Simulation summary

Compound & Symmetry & Case & Theory & Remark & Result \\
\hline
rhombohedral Cd$_3$Hg$_2$SeTe$_4$ & R3m & V$_{Cd}^{×}$ center (next to 1 Se and 3 Te), 40-atom cell, from the pure elements & HSE06 & doubtful: it includes the strain energy of another functional's geometry & formation energy 3.35 eV \\
YRu2GeSi & I4mm & (100) surface, 6.2 Å film & PBEsol & - & surface energy 2.30 J/m2 \\
Pt3Cu2Al3 & P4mm & neutral Cu vacancy (next to 4 Al and 8 Pt), 32-atom cell & TM & - & density of states within about 0.4 eV of the Fermi level 0.379 states/eV per atom \\
Fe4AlSi3 & P4/mmm & Zn substituting for Al, 1 in 4 & HSE06 & doubtful: it includes the strain energy of another functional's geometry & substitution energy 2.00 eV \\
Pd7Cu4In & P-1 & (001) surface, 19.8 Å film & WC & - & density of states within about 0.2 eV of the Fermi level 0.481 states/eV per atom \\
hexagonal MnFe$_2$Ni & P$\bar{6}$m2 & - & PBEsol & doubtful & elastic constant C12 191.4 GPa; elastic constant C13 125.9 GPa; elastic constant C33 469.4 GPa; elastic constant C44 122.3 GPa; largest spin moment on one atom 0.749 μB; Poisson's ratio (Hill average) 0.267 \\
Cu2ZrAs2 & P-3m1 & - & r2SCAN & - & density of states within about 0.4 eV of the Fermi level 0.182 states/eV per atom \\
monoclinic Pt$_5$PdCu$_6$ & P2/m & Ag$_{Pt}$ center (next to 8 Cu and 4 Pt), 1 in 10 & GAM & - & density of states within about 0.4 eV of the Fermi level 0.776 states/eV per atom \\
monoclinic In$_6$GaSn$_2$ & C2/m & (100) face, 12.4 Å film & LDA & doubtful & density of states within about 0.2 eV of the Fermi level 0.457 states/eV per atom \\
orthorhombic Hf$_2$TaNbGe$_2$ & Immm & Zr$_{Hf}$ center, 1 in 10 & HSE06 & - & density of states within about 0.4 eV of the Fermi level 0.355 states/eV per atom \\
hexagonal Cd$_3$SSe$_2$ & P6$_3$mc & (10$\bar{1}$0) face, 11.0 Å film & Stillinger-Weber (force field) & - & surface energy 0.70 J/m2 \\
tetragonal CuHg$_2$GaTe$_4$ & I$\bar{4}$2m & Pb$_{Cu}$ center, 1 in 4 & HSE06 & - & calculated gap between filled and empty levels 0.000 eV \\
β-GaSe & - & Fe$_{Se}$ center, 1 in 16 & r2SCAN+D3(BJ) & - & substitution energy 4.30 eV \\
rhombohedral NiAgCu$_2$ & R3m & (11$\bar{2}$0) face, 7.9 Å film & LDA & - & magnetic moment 0.07 μB/atom \\
orthorhombic Sc$_2$SbS & Pnma & (001) face, 19.6 Å film & r2SCAN & - & work function 2.43 eV \\
tetragonal Cu$_2$ZnAlSe$_4$ & I$\bar{4}$2m & Si$_{Al}$ center, 1 in 4 & HSE06 & - & substitution energy 0.64 eV \\
Ca4RhAg3 & R-3m & (10-10) surface, 4.4 Å film & HSE06 & - & work function 2.62 eV \\
monoclinic ZrTi$_2$SnSe$_8$ & P2/m & freestanding sheet, 2 layers & optPBE-vdW & doubtful & work function 5.87 eV \\
trigonal Ag$_8$CuIn$_3$ & P3m1 & V$_{Ag}^{×}$ center (site 6 of 8), 48-atom cell & LDA & doubtful: the cells may differ in a second way, such as a distortion that only some of them made, so their differences needn't come from the stated change & density of states within about 0.4 eV of the Fermi level 0.305 states/eV per atom \\
YZrCo2 & P4/mmm & - & HSE06 & - & density of states within about 0.2 eV of the Fermi level 0.379 states/eV per atom; spin polarisation near the Fermi level 31.49 %; largest spin moment on one atom 1.536 μB \\
MoGeSi & P4/nmm & neutral Ge-on-Si antisite, 24-atom cell, from the pure elements & r2SCAN & - & formation energy 0.76 eV \\
monoclinic Ba$_6$PtS$_5$ & C2/m & - & r2SCAN+rVV10 & - & calculated band gap 2.87 eV \\
orthorhombic RbKPtTe$_2$ & Imm2 & - & HSE06 & - & electron effective mass 0.40 m_e \\
orthorhombic Mg$_4$La$_2$PtCu & Amm2 & (010) face, 8.7 Å film & HSE06 & doubtful: it includes the strain energy of another functional's geometry & surface energy 0.98 J/m2 \\